DFT results

| Compound | Symmetry | Theory | Lowest ω_opt(Γ) (< 0 if imaginary) [cm-1] |
|---|---|---|---|
| hexagonal LiBaBi | #194 | vdW-DF-cx | 46.50 |
| rhombohedral potassium hexafluoroiridate(V) | #166 | DFT-PBEsol | 35.20 |